GaN, Sc incorporated on the Ga sublattice next to a N interstitial, charge +2, Cs symmetry, local vibrational mode: the highest of 3, mainly a stretch of N-N
functional: r2SCAN
isotope shift of the harmonic wavenumber (¹⁵N in place of ¹⁴N at the defect's N): -31.1 cm-1
isotope shift of the harmonic wavenumber (¹⁵N in place of ¹⁴N at an N 1.18 Å from the defect's N): -31.0 cm-1

GaP, O incorporated on the P sublattice next to interstitial H, charge 0, C3v symmetry, local vibrational mode: the 4th highest of 4, in a phonon gap
functional: r2SCAN
remark: its lab check passed, but had no case like this; the cell may be too small
isotope shift of the harmonic wavenumber (¹⁸O in place of ¹⁶O at the defect's O): -14.4 cm-1

InP, P-on-In antisite next to S incorporated on the P sublattice, charge +1, C3v symmetry, local vibrational mode: the 3rd highest of 6 found about its light atoms, 2-fold degenerate, in a phonon gap
functional: r2SCAN
remark: its lab check passed, but had no case like this; further local modes may be missing
isotope shift of the harmonic wavenumber (³⁴S in place of ³²S at the defect's S): -2.4 cm-1